DFT results

crystal; symmetry; system; functional; remark; hole effective mass mh* harmonically averaged over directions [m₀]
ZrI4; P-43m; +2% biaxial strain in the (001) plane; LDA; doubtful; 1.000